DFT results

RbKHF (R3m, No. 160) by r²SCAN => per-atom electron population of the occupied F(2p) states 5.8, F 2p-band center vs. VBM (occupied states) -3.18 eV
Sr2BiH (P4/nmm) by r²SCAN+rVV10 => per-atom electron population of the occupied Bi(6s) states 1.8, Bi 6s-band center vs. VBM (occupied states) -9.70 eV, per-atom electron population of the occupied Bi(6p) states 4.9, Bi 6p-band center vs. VBM (occupied states) -1.10 eV, per-atom electron population of the occupied H(1s) states 1.7, H 1s-band center vs. VBM (occupied states) -3.89 eV
Rb₃Sc₂Cl₉ (R3̄c, No. 167) by r²SCAN+rVV10 => per-atom electron population of the occupied Rb(4p) states 6.0, Rb 4p-band center vs. VBM (occupied states) -8.56 eV, per-atom electron population of the occupied Sc(3d) states 1.5, per-atom electron population of the occupied Cl(3p) states 5.5, Cl 3p-band center vs. VBM (occupied states) -1.33 eV
La₂NH₃ (C2/m, No. 12) by r²SCAN => per-atom electron population of the occupied La(5d) states 1.6, La 5d-band center vs. VBM (occupied states) -1.79 eV, per-atom electron population of the occupied La(4f) states 0.2, La 4f-band center vs. VBM (occupied states) -0.97 eV, per-atom electron population of the occupied N(2p) states 3.8, N 2p-band center vs. VBM (occupied states) -0.87 eV
Ca2NiH4 (C2/c) by r²SCAN => per-atom electron population of the occupied Ni(3d) states 9.1, Ni 3d-band center vs. VBM (occupied states) -1.12 eV, per-atom electron population of the occupied H(1s) states 1.5, H 1s-band center vs. VBM (occupied states) -4.36 eV
La₃Au₂N (Cmcm, No. 63) by r²SCAN => per-atom electron population of the occupied N(2p) states 3.8, barycentre of the filled part of the N 2p band referenced to the Fermi energy -3.06 eV
PdAgZn₂ (Fm3̄m, No. 225) by r²SCAN => per-atom electron population of the occupied Pd(4d) states 9.6, barycentre of the filled part of the Pd 4d band referenced to the Fermi energy -3.20 eV, per-atom electron population of the occupied Ag(4d) states 9.9, barycentre of the filled part of the Ag 4d band referenced to the Fermi energy -5.49 eV, per-atom electron population of the occupied Zn(3d) states 10, barycentre of the filled part of the Zn 3d band referenced to the Fermi energy -7.67 eV
Ca₂ZnCrN₄ (Pmn2₁, No. 31) by r²SCAN => per-atom electron population of the occupied Zn(3d) states 9.9, Zn 3d-band center vs. VBM (occupied states) -6.31 eV, per-atom electron population of the occupied Cr(3d) states 4.2, Cr 3d-band center vs. VBM (occupied states) -3.59 eV, per-atom electron population of the occupied N(2p) states 4.4, N 2p-band center vs. VBM (occupied states) -2.45 eV